DFT results

## aqueous-phase attack of the HF2⁻ ion that cleaves the Si–N bond of Si(NH2)3-NHSi(OH)3 (a cluster representing silicon nitride), 3 further explicit waters, etchant at 1 mol/L, associative path
LC-ωPBE-D3(BJ)/SMD//B3LYP-D4 results
remark: this method missed its lab check
G(reactant complex) − G(separated reactants) at 25 °C: -1.5 kJ/mol
free energy of the Si–F bond-forming transition state TS1 relative to the isolated reactants at 25 °C: 21.6 kJ/mol
G_rel of the 1st intermediate (adduct, T = 25 °C, referenced to separated reactants): -23.0 kJ/mol
Gibbs free energy of TS2 (2 H transfers) relative to the separated reactants at 25 °C: 23.1 kJ/mol
relative Gibbs energy of the adduct INT2 (25 °C, separated reactants as zero): -15.7 kJ/mol
TS3 free energy referenced to the free reactants (H transfer, 25 °C): 0.0 kJ/mol